Simulation summary

C6H6AgClO4 (Cmcm) / r2SCAN+rVV10 / linear pressure coefficient of E_g: -50.1 meV/GPa / calculated dE_g/d ln V: 1.12 eV / calculated dE_g^dir/d ln V: 0.40 eV / incompressibility K: 22.3 GPa
zinc silicate-III / DFT (r2SCAN) / linear pressure coefficient of E_g: 29.2 meV/GPa / calculated dE_g/d ln V: -2.53 eV / calculated dE_g^dir/d ln V: -2.53 eV / incompressibility K: 86.6 GPa
NH4Eu(SO4)2 (P2_1/c) / r2SCAN+rVV10 / linear pressure coefficient of E_g: 23.6 meV/GPa / calculated dE_g/d ln V: -1.07 eV / calculated dE_g^dir/d ln V: -1.10 eV / logarithmic derivative of the magnetic moment with respect to volume: 0.11 / incompressibility K: 45.6 GPa
Cs3AlGe2O7 (C2/c) / DFT (r2SCAN) / linear pressure coefficient of E_g: 105 meV/GPa / calculated dE_g/d ln V: -3.42 eV / calculated dE_g^dir/d ln V: -3.54 eV / incompressibility K: 32.6 GPa
Ca2RuSbO6 (P2_1/c) / DFT (r2SCAN) / linear pressure coefficient of E_g: -1.9 meV/GPa / calculated dE_g/d ln V: 0.33 eV / calculated dE_g^dir/d ln V: 0.28 eV / logarithmic derivative of the magnetic moment with respect to volume: 0.37 / incompressibility K: 172 GPa
SrPr2Sc2O7 (I4/mmm) / DFT (r2SCAN) (remark: 4f levels left out) / linear pressure coefficient of E_g: 6.4 meV/GPa / calculated dE_g/d ln V: -0.96 eV / calculated dE_g^dir/d ln V: 0.47 eV / incompressibility K: 151 GPa
Pd(BF4)F (C2/c) / r2SCAN+rVV10 / linear pressure coefficient of E_g: -9.9 meV/GPa / calculated dE_g/d ln V: 0.20 eV / calculated dE_g^dir/d ln V: 0.16 eV / incompressibility K: 19.8 GPa
Ba2RhF8 (C2/m) / DFT (r2SCAN) / linear pressure coefficient of E_g: -4.3 meV/GPa / calculated dE_g/d ln V: 0.21 eV / calculated dE_g^dir/d ln V: 0.15 eV / logarithmic derivative of the magnetic moment with respect to volume: 0.05 / incompressibility K: 48.8 GPa